Simulation summary

GGA-PBEsol gives Sn-for-Si substitution at the (110) twin boundary of MnP-structure NiSi (number of solute atoms per unit GB area = 1.47 nm⁻²) (remark: not checked against measurements) a segregation energy from the same sort of site in bulk NiSi (negative if bound) (most stable site) of -0.10 eV.